[DFT-r2SCAN] Cu3Au-type Ir₃Ta, niobium atom occupying a tantalum lattice site, 1 in 8: substitution energy = 0.2 eV
[DFT-PBEsol] Cr3Si-type trimolybdenum silicide, rhodium atom occupying a molybdenum lattice site, 1 in 24: substitution energy = 0.8 eV
[DFT (LDA)] Al₄N₃P [Cmc2₁], oxygen atom occupying a nitrogen lattice site (site 1 of 2), 1 in 18 (remark: doubtful: it includes the strain energy of another functional's geometry): substitution energy = -1.0 eV
[PET-OMat-S (machine-learned potential)] Ge₃Si₂Sn₃ [Pmm2], thallium atom occupying a tin lattice site (next to 4 Si), 1 in 12: substitution energy = 0.9 eV
[DFT-PBEsol] Mn4CrO8 [C2/m], Zn substituting for Mn (site 2 of 3), 1 in 8 (remark: not the ground state): substitution energy = 0.2 eV
[DFT-r2SCAN] TiAl3-type Pd3In [I4/mmm], V substituting for In, 1 in 8: substitution energy = 1.2 eV
[PET-OMat-S (machine-learned potential)] MgY₂ [P4/mmm], calcium atom occupying an yttrium lattice site (13-fold site), 1 in 16: substitution energy = 0.3 eV
[DFT (LDA)] Ag₄Mn₃Te₈ [R3̄m], aluminum atom occupying a manganese lattice site, 1 in 6 (remark: doubtful: it includes the strain energy of another functional's geometry): substitution energy = -0.8 eV
[SevenNet-l3i5 (machine-learned potential)] C₅Nb₂Si₂Zr [P3m1], boron atom occupying a silicon lattice site (site 2 of 2), 1 in 8: substitution energy = 2.4 eV
[r2SCAN+rVV10] ruthenium dioxide [P4₂/mnm], molybdenum atom occupying a ruthenium lattice site, 1 in 8: substitution energy = -2.6 eV
[DFT (LDA)] AuIn2 [Fm-3m], Ag substituting for In, 1 in 16 (remark: doubtful: it includes the strain energy of another functional's geometry): substitution energy = 0.6 eV
[DFT-PBEsol] Ag₈AuIn₃ [P3m1], nickel atom occupying a silver lattice site (site 7 of 8), 1 in 32 (remark: doubtful): substitution energy = 0.7 eV
[vdW-DF3-opt1] BaN₃W [P1], sulfur atom occupying a nitrogen lattice site (site 5 of 6), 1 in 18 (remark: doubtful: it includes the strain energy of another functional's geometry): substitution energy = 0.3 eV
[mBEEF] As₂BaPt₂ [I4/mmm], germanium atom occupying an arsenic lattice site, 1 in 10 (remark: doubtful: it includes the strain energy of another functional's geometry): substitution energy = 0.2 eV
[DFT-r2SCAN] Cl₆KLaNa₂ [R3], lithium atom occupying a sodium lattice site (site 1 of 2), 1 in 6: substitution energy = 0.2 eV
[DFT-r2SCAN] InAl5N5As [P3m1], Pb substituting for In, 1 in 4: substitution energy = 1.2 eV
[DFT-HSE06] Hf2Zr3Sb3 [P63/mcm], Nb substituting for Hf, 1 in 8: substitution energy = 0.1 eV
[DFT-r2SCAN] antifluorite lithium oxide, beryllium atom occupying a lithium lattice site, 1 in 32 (remark: doubtful): substitution energy = 3.2 eV
[mBEEF] TaIr [I41/amd], Nb substituting for Ta, 1 in 18 (remark: doubtful: it includes the strain energy of another functional's geometry): substitution energy = 0.1 eV
[optPBE-vdW] TaNbW2Se8 [P3m1], V substituting for W (site 2 of 2), 1 in 8 (remark: doubtful: it includes the strain energy of another functional's geometry): substitution energy = -0.4 eV
[DFT-r2SCAN] Se₄Ti₃ [P6₃/m], rhodium atom occupying a titanium lattice site, 1 in 12: substitution energy = 2.6 eV
[DFT-HSE06] Pd₂Pt₅Zn [I4/mmm], iridium atom occupying a platinum lattice site (next to 8 Pt and 4 Zn), 1 in 25: substitution energy = 0.4 eV
[PET-OMAD-S (machine-learned potential)] trititanium aluminide [Pm3̄n], gallium atom occupying an aluminum lattice site, 1 in 8: substitution energy = -0.5 eV
[r2SCAN+SOC] 6R-tantalum diselenide, lanthanum atom occupying a tantalum lattice site (site 1 of 2), 1 in 8 (remark: doubtful: it includes the strain energy of another functional's geometry): substitution energy = -0.5 eV
[DFT (LDA)] Al₅Co₂Ti [I4/mmm], ruthenium atom occupying a cobalt lattice site, 1 in 8 (remark: doubtful: it includes the strain energy of another functional's geometry): substitution energy = 0.3 eV
[BEEF-vdW] NiV2Se6 [C2/m], As substituting for Se (site 2 of 3), 1 in 18 (remark: doubtful: it includes the strain energy of another functional's geometry): substitution energy = 1.0 eV
[MS1] RuSbU [P6̄2m], platinum atom occupying a ruthenium lattice site (next to 3 Sb and 6 U), 1 in 9 (remark: doubtful: it includes the strain energy of another functional's geometry): substitution energy = -0.3 eV
[AM05] copper germanide [P6₃/mmc], lithium atom occupying a copper lattice site, 1 in 18 (remark: doubtful: it includes the strain energy of another functional's geometry): substitution energy = -0.4 eV
[DFT-r2SCAN] AlO₃Sn [P3̄1m], zinc atom occupying an aluminum lattice site, 1 in 6: substitution energy = 6.6 eV
[r2SCAN+SOC] chalcopyrite cadmium tin arsenide [I4̄2d], aluminum atom occupying a cadmium lattice site, 1 in 8 (remark: doubtful): substitution energy = -0.1 eV
[DFT-HSE06] CdHg₄Te₈Zn₃ [Cm], antimony atom occupying a mercury lattice site (site 1 of 4), 1 in 12 (remark: doubtful: it includes the strain energy of another functional's geometry): substitution energy = 2.1 eV
[r2SCAN+rVV10] MgLa3Bi5 [P63/mcm], Pb substituting for Bi (8-fold site), 1 in 20: substitution energy = 0.5 eV